Calculated properties

Measurements on CeIrGe3 (I4mm) find a = 4.401 Å (BaNiSn3 type). At the PBEsol level, CeIrGe3 in I4mm shows a length of lattice vector a of 4.371 angstrom, a c-axis lattice parameter of 9.962 angstrom, a density of 9.601 g/cm³, a nearest-neighbor distance averaged over all atoms of 2.556 angstrom and a minimum nearest-neighbour distance of 2.376 angstrom.

At the r2SCAN level, a Pd dopant on a Ca site in CaCu2O3 in Pmmn, #59 (1/8 substitution) shows a length of lattice vector a of 4.078 angstrom, a b of 9.985 angstrom, a c-axis lattice parameter of 3.530 angstrom, a mean distance between the dopant and its 6 nearest neighbours of 2.240 angstrom and a relative change in volume per atom of -1.487 %.